| Formula | Symmetry | Method | Result |
|---|---|---|---|
| Ca3Ti2O7 | Cmc21 | r²SCAN | energy of the self-trapped electron level below the conduction band edge 0.52 eV; energy gain on self-trapping of an excess electron 0.05 eV; depth of the self-trapped electron level on Ti 0.52 eV |
| La2W2O9 | P-1 | r²SCAN | energy of the self-trapped electron level below the conduction band edge 1.48 eV; energy gain on self-trapping of an excess electron 0.61 eV |
| tetragonal GeSiO4 | I-4 | r²SCAN | energy of the self-trapped electron level below the conduction band edge 2.92 eV; energy gain on self-trapping of an excess electron 0.47 eV; EST (electron localised on a metal or metalloid) 0.47 eV |
| scheelite CrCaO4 | - | r²SCAN | energy of the self-trapped electron level below the conduction band edge 1.35 eV; energy gain on self-trapping of an excess electron 0.53 eV |
| NASICON-type NaZr2P3O12 | - | r²SCAN | energy of the self-trapped electron level below the conduction band edge 1.99 eV; energy gain on self-trapping of an excess electron 0.86 eV; depth of the self-trapped electron level on Zr 1.99 eV |
| orthorhombic magnesium niobium oxide (MgNb2O6) | Pbcn | r²SCAN | energy of the self-trapped electron level below the conduction band edge 1.59 eV; energy gain on self-trapping of an excess electron 0.66 eV; depth of the self-trapped electron level on Nb 1.59 eV |
| orthorhombic rubidium titanium oxide (Rb2TiO3) | Cmce | r²SCAN | energy of the self-trapped electron level below the conduction band edge 1.69 eV; energy gain on self-trapping of an excess electron 0.60 eV; EST (electron localised on a metal or metalloid) 0.60 eV |
| orthorhombic Bi2O5S | Aem2 | r²SCAN+rVV10 | energy of the self-trapped electron level below the conduction band edge 1.77 eV; energy gain on self-trapping of an excess electron 0.51 eV; EST (electron localised on a metal or metalloid) 0.51 eV |